Calculated properties

We ran HSE06 on r2SCAN geometries on an O atom (neighbours Ga at 1.88 Å (which has 4 O), Ga at 1.94 Å (5 O), In at 2.12 Å (5 O); 2.93 Å from the defect) at an O vacancy (charge 0; the missing O was bonded to 3 In and 1 Ga; nearest metals Ga at 1.6 Å, In at 1.9 Å, In at 2.4 Å, In at 2.5 Å and In at 3.7 Å) in a-In-Ga-O (cation ratio In:Ga = 3:1) (remark: such values missed their lab check; a learned potential made the glass) and found that its quadrupole coupling C_Q of ¹⁷O is 6.76 MHz and its field-gradient asymmetry η is 0.36. We ran HSE06 on r2SCAN+rVV10 geometries on monoclinic (P21/c) HfO2 with Ca on 9.38% of the cation sites and compensating vacancies on 4.69% of the O sites (stress-free, one quasi-random Hf29Ca3O61 cell) (remark: not checked against measurements) and found that its calculated band gap (counting any defect levels) is 5.08 eV. We ran HSE06 on r2SCAN geometries on an O atom (bonded to 3 Ga; 3.22 Å from the defect) at an O vacancy holding one H (charge -1; as H on metal; the missing O was bonded to 3 Ga; nearest metals Ga at 1.3 Å, Ga at 1.8 Å, Ga at 2.5 Å, Ga at 3.0 Å and Ga at 3.1 Å) in non-crystalline Ga2O3 (remark: such values missed their lab check; a learned potential made the glass; metals trap two of the electrons, and in HSE06 such forms are almost never as stable as charge +1) and found that its quadrupole coupling C_Q of ¹⁷O is 5.67 MHz. We ran r2SCAN+rVV10 on the reaction Si-O + NH3 → Si-NH2 + H-O of one molecule with one Si-O bond in borophosphosilicate glass with three B and two P to 14 Si (modelled as Si28B6P4O75) (at one 1.61 Å bond picked as typical, with the attacked Si bonded to 4 O, and the leaving O to 2 Si at an angle of 150° to the bond) (remark: the glass is a bond-switching model) and found that its calculated gap of the cell at Γ (before the molecule comes) is 5.61 eV, its calculated gap of the cell at Γ (with the molecule beside it, before it reacts) is 5.49 eV, its calculated gap of the cell at Γ (at the transition state) is 5.46 eV and its calculated gap of the cell at Γ (in the product) is 5.27 eV. When C (carbon) (No. 227) (in tension along [211], other stresses relaxed) is calculated with DFT (r2SCAN) (remark: this method missed its lab check), the ideal tensile strength (first peak of the true stress) is 92.7 GPa and the ratio of the ideal strength to the Young's modulus is 0.078. We ran r2SCAN+rVV10//rev-vdW-DF2 on Ti(C2H5)Br3* + H* → TiBr3* + C2H6* on γ-TiAl(110) (Al termination) (remark: this method puts whole depositions too far uphill; the energy of spin polarization is rev-vdW-DF2's; the slab's lower magnetic state isn't used) and found that its reaction energy (each species adsorbed separately) is 0.22 eV. We ran rev-vdW-DF2 on r2SCAN+rVV10 geometries on the reaction Si-O + HF → Si-F + H-O of one molecule with one Si-O bond in a-SiO2 with a low mass density (at one 1.62 Å bond picked as typical, with the attacked Si bonded to 4 O, and the leaving O to 2 Si at an angle of 129° to the bond) (remark: the same calculation in r2SCAN+rVV10 missed its lab check on reaction energies; the glass is a bond-switching model) and found that its reaction energy (from the free gas and the empty glass, negative if favourable) is 0.30 eV. We ran r2SCAN + dilute-defect thermodynamics with r2SCAN vibrations on a Pt_i center in Pt2Al3 (No. 164) (in an open site, not as a dumbbell, lowest such form found) (remark: not checked against measurements) and found that its log10 of the equilibrium concentration per lattice site at 400 °C (stoichiometric crystal) is -10.7, its log10 of the equilibrium concentration per lattice site at 400 °C (0.2 at.% excess Al) is -17.1 and its log10 of the equilibrium concentration per lattice site at 400 °C (0.2 at.% excess Pt) is -2.5. We ran DFT (r2SCAN) on an O atom (bonded to 1 Ga and 3 Zn; 3.86 Å from the defect) at interstitial H (charge +1; as a hydroxyl; nearest metals Zn at 2.4 Å, Zn at 2.4 Å, Zn at 2.6 Å, Zn at 2.8 Å and Zn at 2.8 Å) in a-Ga-Zn-O (cation ratio Ga:Zn = 1:5) (remark: such values missed their lab check; a learned potential made the glass; includes a lasting rearrangement of the glass) and found that its quadrupole coupling C_Q of ¹⁷O is 2.70 MHz and its field-gradient asymmetry η is 0.11. When the gas-phase electron-impact dissociative ionization CHClI2 + e⁻ → I⁺ + CHClI + 2e⁻ is calculated with ωB97M-V//ωB97X-D3(BJ), the thermochemical threshold energy at 0 K is 12.15 eV. When an N atom (bonded to 2 C and Zr; accepting an H bond from O; one of 4 alike) of intact adsorbed Zr(NMe2)4 on Si(100)(2×1) with 0.5 ML OH and 0.5 ML H paired on each dimer, with OH confined to one side of the row (coverage 0.85 per nm²) is calculated with PBEsol ΔSCF on r2SCAN+rVV10 geometries (remark: not checked against measurements; at best metastable, as a reacted form is lower), the core-level N 1s binding-energy shift (relative to N bonded to 2 C and Zr in gaseous Zr(NMe2)4) is -0.80 eV. We ran DFT (r2SCAN) on Al substituting for Sc at the Σ5 (210)[001] symmetric tilt grain boundary in L1_2-Al3Sc (one antisite atom per 1.12 nm²) (remark: not checked against measurements) and found that its Rice-Wang change in the work of separation per antisite atom (negative if embrittling) (antisite atom at its most stable site on either fracture surface) is -0.41 eV, its change in the work of separation per area (antisite atom at its most stable site on either fracture surface) is -0.06 J/m² and its free-surface segregation energy from a substitutional site in bulk Al3Sc (negative if bound) (antisite atom at its most stable site on either fracture surface) is -0.85 eV. When gaseous BiF4 (name: bismuth tetrafluoride) is calculated with ωB97X-D3(BJ), the zero-point energy is 0.157 eV, the lowest harmonic wavenumber is 30 cm-1 and the highest harmonic wavenumber is 554 cm-1. When HBr adsorbed on bare Co(0001) (coverage 1.19 per nm², intact) is calculated with r2SCAN+rVV10 (remark: this method missed its lab check; at best metastable, as a reacted form is lower in r2SCAN+rVV10), the adsorption energy (negative if bound) is -0.37 eV. We ran ωB97M-V//r2SCAN+rVV10 on the reaction HfCl4 → HfCl3* + Cl* on OH-terminated hexagonal La2O3(0001) at a coverage of 10.0 OH nm⁻² (1.20 nm² cell) (remark: r2SCAN+rVV10 missed its lab check on barriers; includes a rearrangement of the surface; other bonds change too; the slab has a lower form; the surface has many forms, and lower ones may exist) and found that its activation barrier (from the adsorbed state) is 0.75 eV. When substitutional Ru at the Al site of the Σ5 (310)[001] symmetric tilt grain boundary in CsCl-type RuAl (substituting on the most open Al site, one antisite atom per 0.84 nm²) is calculated with DFT (r2SCAN) (remark: not checked against measurements), the segregation energy from a substitutional site in bulk RuAl (negative if bound) is -0.43 eV. We ran DFT (r2SCAN) on TaC (tantalum carbide) (No. 225) and found that its Bader charge of Ta (on the site beside 6 C) is 1.96 e and its Bader charge of C (on the site beside 6 Ta) is -1.96 e. When an isolated neutral Mg–Ni atom pair (lowest electronic state found, head-on collision, by centre-of-mass energy) is calculated with scalar-relativistic PBE0 (remark: not checked against measurements), the distance of closest approach (at 1 eV) is 1.817 Å, the distance of closest approach (at 3 eV) is 1.635 Å, the distance of closest approach (at 10 eV) is 1.358 Å, the distance of closest approach (at 30 eV) is 1.111 Å, the distance of closest approach (at 100 eV) is 0.868 Å and the distance of closest approach (at 300 eV) is 0.647 Å. When anatase-type TiO2 with Ti-site co-doping by 4 Sc and 4 Sb per 8 formula units (lowest arrangement found, stress-free, space group I-4m2, the ideal anatase cell's axes a ≤ b) is calculated with DFT-PBEsol (remark: the same calculation in r2SCAN+rVV10 missed its lab check), the soft-mode frequency along a is 272 cm-1, the soft-mode frequency along b is 272 cm-1, the soft-mode frequency along c is 360 cm-1, the soft-mode share of the ionic permittivity along a is 0.36, the soft-mode share of the ionic permittivity along b is 0.36 and the soft-mode share of the ionic permittivity along c is 0.12. We ran scalar-relativistic r2SCAN on an isolated pair of neutral H and F atoms (lowest electronic state found, classical scattering by the repulsive part of the potential, by centre-of-mass energy) (remark: not checked against measurements) and found that its momentum-transfer cross section (at 100 eV) is 0.362 Å², its momentum-transfer cross section (at 300 eV) is 0.156 Å² and its momentum-transfer cross section (at 1000 eV) is 0.0423 Å². When an O atom (bonded to 2 In and 2 Ga at 1.86 to 2.45 Å) in amorphous In-Ga oxide (In:Ga = 2:1) (defect-free, quenched sample 2) is calculated with HSE06 on r2SCAN geometries (remark: such values missed their lab check; a learned potential made the glass), the quadrupole coupling C_Q of ¹⁷O is 4.65 MHz. We ran transition-state theory on rev-vdW-DF2//r2SCAN+rVV10 on H2 adsorbed on bare W(110) (1.13 nm² cell, gas at 10 Pa) (remark: this method missed its lab check on desorption; the adsorbed molecule has a nearly broken bond) and found that its log10 of the equilibrium fractional coverage by the intact molecule, ignoring reactions (250 °C) is -5.9. When one K atom on free-standing pristine monolayer GaSe (where it lands) is calculated with r2SCAN+rVV10, the Bader charge of K is 0.87 e and the shortest K-Se distance is 3.25 Å. When the transition state of the gas-phase reaction Zr(N(CH3)2)4 + HOSiH2OSiH2OH → Zr(OSiH2OSiH2OH)(N(CH3)2)3 + HN(CH3)2 (singlet path; path: proton relay through the neighboring OH; second reactant: a molecular model of a pair of neighbouring silanols; surface modeled: silica) is calculated with ωB97X-D3(BJ), the magnitude of the imaginary frequency is 240 cm-1 and the total Hirshfeld charge on the first reactant's atoms is 0.09 e. When nickel replacing germanium at the Shockley partial of 90° character in Ge (germanium) (No. 227) (Burgers vector 1/6⟨112⟩, line along ⟨110⟩, glide plane (111), core structure: glide set, with the double-period reconstruction, one defect per 16.1 Å of line) is calculated with dielectric-dependent r2SCAN hybrid on r2SCAN geometries (remark: the same calculation in r2SCAN missed its lab check in Si; an electronic state is unsure), the binding energy to the dislocation (positive if they attract, Fermi level at mid-gap, charge -2 at the core and -1 in the bulk) is 0.90 eV. When O-vacancy defect near the interface of an amorphous SiO2 film on amorphous InGaZnO4 (3.1 Å into the amorphous InGaZnO4 from interface 2, total charge 0, reaction: the O vacancy + H2 → 2 H on its cations) is calculated with RPBE (remark: one path at one site in one model; an end point may not be fully relaxed; more than one step, with one saddle converged; not checked against measurements), the energy of the transition state relative to the neutral site alone and H2 in the gas is 1.71 eV. We ran DFT (LDA) on the 8-formula-unit anatase TiO2 supercell with 1 Hf substituted for Ti ((101) film at 0% biaxial strain, space group P-42m, the ideal anatase cell's axes, single domain at 0 K and fixed strain) (remark: the same calculation in r2SCAN+rVV10 missed its lab check) and found that its permittivity between fields of ±1 MV/cm (normal to the film) is 54.7, its polarization induced by 1 MV/cm (normal to the film, in the stiffer sense) is 4.69 μC/cm² and its energy density stored at 1 MV/cm (normal to the film, in the stiffer sense) is 2.31 J/cm³. We ran RPBE//rev-vdW-DF2 on CH3 on Ru(0001) precovered with 1.3 ethylbenzene molecules per nm² (1.59 nm² cell, PhEt: ethylbenzene) (remark: the same calculation in rev-vdW-DF2 missed its lab check on clean surfaces) and found that its adsorption energy (negative if bound) is -1.60 eV. When a S_C center in 4H-silicon carbide (4H polytype, charge +2, on the C site with 4 Si at 1.88 to 1.90 Å, atom: C with 4 Si at 1.83 to 1.91 Å, 3.1 Å from the defect) is calculated with DFT (r2SCAN), the Bader charge of C (ground state) is -2.72 e and the change in the Bader charge of C (from the perfect crystal) is 0.01 e. We ran ωB97M-V/SMD//B3LYP-D4 with 12 explicit outer waters on [B(HO2)(OH)2](aq) (trigonal planar, singlet, ligand bound by 1 O, protonated at O; ligand, in any protonation state: peroxide) and found that its total intrinsic atomic orbital charge on the outer waters is 0.16 e. When a Zn atom (bonded to 4 O; to 5 O without the defect; 2.53 Å from the defect) at an O vacancy (charge +2; the missing O was bonded to 1 In, 1 Ga and 1 Zn; nearest metals Ga at 2.1 Å, In at 2.5 Å, Zn at 2.5 Å, In at 3.3 Å and Ga at 3.4 Å) in amorphous InGaZnO4 of low density (4.75 g/cm³) is calculated with LAK on r2SCAN geometries (remark: such values missed their lab check; a learned potential made the glass), the quadrupole coupling C_Q of ⁶⁷Zn is -16.3 MHz. We ran hybrid DFT (HSE06) on an O vacancy in amorphous In-Zn oxide (In:Zn = 1:1) (remark: a learned potential made the glass; not checked against measurements; the RPA puts such levels lower in energy; leaves out sites that trap nothing; some of its traps are shallow in r2SCAN, and may ionise in a larger cell) and found that its standard deviation over sites of the transition level (+2/0) is 0.37 eV, its standard deviation over sites of the transition level (+2/0, after any downhill hop at each charge) is 0.31 eV and its standard deviation over sites of the transition level (+2/0, with both charges kept at one site) is 0.27 eV.